{"formula": "(010) CdSiN₂ surface", "sg": "Pna2₁", "case": "thickness t = 13.3 Å", "xc": "DFT-LDA", "electron affinity [eV]": 4.40}
{"formula": "Ge₄SSe₂Te", "case": "two-dimensional crystal", "xc": "WC", "electron affinity [eV]": 3.46}
{"formula": "Y₂Ti₂O₅S₂ (yttrium titanium oxysulfide)", "sg": "I4/mmm", "case": "(101)-oriented surface, thickness t = 7.4 Å", "xc": "EV93", "electron affinity [eV]": 3.08}
{"formula": "BaO (baria)", "case": "slab model of the (101̄0) surface, ~8 Å thick, outermost Ba replaced by Ca", "xc": "SCAN+rVV10", "electron affinity [eV]": 1.90}